First-principles data

Formula & Space group & Functional & Result \\
\hline
Pt₂VAl & P4/mmm & r2SCAN meta-GGA & largest sphere-integrated spin magnetisation 1.84 Bohr magnetons \\
BaRh2Cu & R-3m & r2SCAN meta-GGA & cell volume per atom 22.7 Å3/atom \\